Computed values

zirconium(IV) silicate (space group I41/amd), Bi replacing Si
functional: r²SCAN
shortest Bi–O bond length, q = +1: 1.94 angstrom
Bi off-site displacement, q = +1: 0.30 angstrom
shortest Bi–O bond length, q = 0: 2.04 angstrom
Bi off-site displacement, q = 0: 0.55 angstrom
shortest Bi–O bond length, q = -1: 2.11 angstrom
Bi off-site displacement, q = -1: 0.65 angstrom